First-principles data

| Crystal | Symmetry | System | Method | Result |
|---|---|---|---|---|
| 3C-SiC | - | cobalt replacing carbon | DD-RSH-CAM | shortest Co–Si bond length, q = -1 2.16 Å; distance of the Co atom from the lattice site, charge -1 0.57 Å |
| ordered Ge0.25Si0.75 | P-4m2, no. 115 | cobalt replacing germanium, alloy with ordered site occupancies | r2SCAN | shortest Co–Si bond length, q = +1 2.23 Å; distance of the Co atom from the lattice site, charge +1 0.08 Å; shortest Co–Si bond length, q = 0 2.23 Å; distance of the Co atom from the lattice site, charge 0 0.05 Å |